Calculated properties

Q: What does PBEsol give for Ga_i diffusion in HfZrO4 [Pc, No. 7] (an ordered alloy, path: the lowest for long-range travel along one line, charge +1) (remark: a rival form or path lies close; not checked against measurements)?
A: The migration volume (positive if pressure raises the barrier) is 8.1 Å³, the slope of the migration barrier with tensile biaxial strain in the (001) plane is -193 meV/% and the slope of the migration barrier with tensile strain under uniaxial stress along [100] is -53 meV/%.

Q: What does PBEsol give for B migration by the interstitial mechanism in fcc Ir [Fm-3m] (path: the lowest for long-range travel) (remark: this method missed its lab check)?
A: The migration volume (positive if pressure raises the barrier) is 3.0 Å³, the slope of the migration barrier with tensile biaxial strain in the (111) plane (minimum over orientations) is -324 meV/%, the slope of the migration barrier with tensile biaxial strain in the (111) plane (maximum over orientations) is -37 meV/% and the slope of the migration barrier with tensile strain under uniaxial stress along [100] is -32 meV/%.

Q: What does PBEsol give for diffusion of oxygen-site chlorine via oxygen vacancies in alpha-Al2O3 (path: the lowest for long-range travel, charge +3) (remark: a rival form or path lies close; the pair may not be bound; not checked against measurements)?
A: The migration volume (positive if pressure raises the barrier) is 4.4 Å³, the slope of the migration barrier with tensile biaxial strain in the (001) plane is -277 meV/%, the slope of the migration barrier with tensile strain under uniaxial stress along [100] (minimum over orientations) is -106 meV/% and the slope of the migration barrier with tensile strain under uniaxial stress along [100] (maximum over orientations) is -88 meV/%.

Q: What does HSE06 give for Sn migration by the interstitial mechanism in monoclinic ZrO2 [P21/c] (path: the lowest for long-range travel along one line, charge 0) (remark: a rival form or path lies close; not checked against measurements)?
A: The migration volume (positive if pressure raises the barrier) is 9.5 Å³, the slope of the migration barrier with tensile biaxial strain in the (001) plane is -100 meV/% and the slope of the migration barrier with tensile strain under uniaxial stress along [100] is -63 meV/%.

Q: What does r2SCAN give for diffusion of gallium-site magnesium via gallium vacancies in GaN (path: the lowest for long-range travel within one plane, charge -4) (remark: the pair may not be bound; a rival form or path lies close; not checked against measurements)?
A: The migration volume (positive if pressure raises the barrier) is -2.4 Å³, the slope of the migration barrier with tensile biaxial strain in the (001) plane is 55 meV/%, the slope of the migration barrier with tensile strain under uniaxial stress along [100] (minimum over orientations) is -52 meV/% and the slope of the migration barrier with tensile strain under uniaxial stress along [100] (maximum over orientations) is 122 meV/%.

Task: estimate the HSE06 result for S_i diffusion in ferroelectric orthorhombic HfO2 (path: the lowest for long-range travel along one line, charge +2) (remark: a rival form or path lies close; not checked against measurements).
Answer: migration volume (positive if pressure raises the barrier) 4.4 Å³, slope of the migration barrier with tensile biaxial strain in the (001) plane -161 meV/% and slope of the migration barrier with tensile strain under uniaxial stress along [100] -133 meV/%

Q: What does PBEsol give for S_i diffusion in InGaZnO4 [P2/m, No. 10] (with its cations ordered, path: the lowest for long-range travel along one line, charge 0) (remark: a rival form or path lies close; not checked against measurements)?
A: The migration volume (positive if pressure raises the barrier) is 1.1 Å³, the slope of the migration barrier with tensile biaxial strain in the (001) plane is 57 meV/% and the slope of the migration barrier with tensile strain under uniaxial stress along [100] is 132 meV/%.

Task: estimate the r2SCAN result for diffusion of molybdenum-site copper via molybdenum vacancies in Mo (path: the lowest for long-range travel) (remark: the same calculation in PBEsol missed its lab check).
Answer: migration volume (positive if pressure raises the barrier) -0.4 Å³, slope of the migration barrier with tensile biaxial strain in the (110) plane (minimum over orientations) -44 meV/%, slope of the migration barrier with tensile biaxial strain in the (110) plane (maximum over orientations) 48 meV/%, slope of the migration barrier with tensile strain under uniaxial stress along [100] (minimum over orientations) -17 meV/% and slope of the migration barrier with tensile strain under uniaxial stress along [100] (maximum over orientations) 13 meV/%

Task: estimate the r2SCAN result for K_i diffusion in AlN (path: the lowest for long-range travel within one plane, charge +1) (remark: depends on the cell's size; a rival form or path lies close; not checked against measurements).
Answer: migration volume (positive if pressure raises the barrier) 4.3 Å³, slope of the migration barrier with tensile biaxial strain in the (001) plane -275 meV/%, slope of the migration barrier with tensile strain under uniaxial stress along [100] (minimum over orientations) -103 meV/% and slope of the migration barrier with tensile strain under uniaxial stress along [100] (maximum over orientations) -87 meV/%

Q: What does PBEsol give for diffusion of nickel-site zinc via nickel vacancies in B31 NiSi (path: the lowest for long-range travel along one line) (remark: a rival form or path lies close; not checked against measurements)?
A: The migration volume (positive if pressure raises the barrier) is 9.9 Å³, the slope of the migration barrier with tensile biaxial strain in the (001) plane is 94 meV/% and the slope of the migration barrier with tensile strain under uniaxial stress along [100] is -65 meV/%.

Q: What does r2SCAN give for diffusion of ruthenium-site platinum via ruthenium vacancies in Ru (path: the lowest for long-range travel within one plane) (remark: a rival form or path lies close; the same calculation in PBEsol missed its lab check)?
A: The migration volume (positive if pressure raises the barrier) is 2.9 Å³, the slope of the migration barrier with tensile biaxial strain in the (001) plane is -87 meV/%, the slope of the migration barrier with tensile strain under uniaxial stress along [100] (minimum over orientations) is -59 meV/% and the slope of the migration barrier with tensile strain under uniaxial stress along [100] (maximum over orientations) is 23 meV/%.

Task: estimate the HSE06 result for Ti_i diffusion in beta-Ga2O3 (path: the lowest for long-range travel along one line, charge +4) (remark: a rival form or path lies close; not checked against measurements).
Answer: migration volume (positive if pressure raises the barrier) 2.7 Å³, slope of the migration barrier with tensile biaxial strain in the (001) plane -228 meV/% and slope of the migration barrier with tensile strain under uniaxial stress along [100] 56 meV/%

Q: What does HSE06 give for diffusion of carbon-site germanium via carbon vacancies in cubic diamond (C) (path: the lowest for long-range travel, charge -2) (remark: the same calculation in r2SCAN missed its lab check)?
A: The migration volume (positive if pressure raises the barrier) is 5.2 Å³, the slope of the migration barrier with tensile biaxial strain in the (001) plane (minimum over orientations) is -459 meV/%, the slope of the migration barrier with tensile biaxial strain in the (001) plane (maximum over orientations) is 115 meV/%, the slope of the migration barrier with tensile strain under uniaxial stress along [110] (minimum over orientations) is -227 meV/% and the slope of the migration barrier with tensile strain under uniaxial stress along [110] (maximum over orientations) is 305 meV/%.

Q: What does RPBE give for diffusion of rhodium-site molybdenum via rhodium vacancies in Rh (path: the lowest for long-range travel) (remark: the same calculation in PBEsol missed its lab check)?
A: The migration volume (positive if pressure raises the barrier) is 2.2 Å³, the slope of the migration barrier with tensile biaxial strain in the (111) plane (minimum over orientations) is -53 meV/%, the slope of the migration barrier with tensile biaxial strain in the (111) plane (maximum over orientations) is -46 meV/%, the slope of the migration barrier with tensile strain under uniaxial stress along [100] (minimum over orientations) is -95 meV/% and the slope of the migration barrier with tensile strain under uniaxial stress along [100] (maximum over orientations) is 28 meV/%.

Task: estimate the r2SCAN result for diffusion of zinc-site gallium via zinc vacancies in ZnO (path: the lowest for long-range travel within one plane, charge -1) (remark: a rival form or path lies close; not checked against measurements).
Answer: migration volume (positive if pressure raises the barrier) -5.9 Å³, slope of the migration barrier with tensile biaxial strain in the (001) plane 101 meV/%, slope of the migration barrier with tensile strain under uniaxial stress along [100] (minimum over orientations) -7 meV/% and slope of the migration barrier with tensile strain under uniaxial stress along [100] (maximum over orientations) 89 meV/%

Q: What does PBEsol give for Mo_i diffusion in 4H-SiC (path: the lowest for long-range travel within one plane, charge +1) (remark: a rival form or path lies close; not checked against measurements)?
A: The migration volume (positive if pressure raises the barrier) is 4.5 Å³.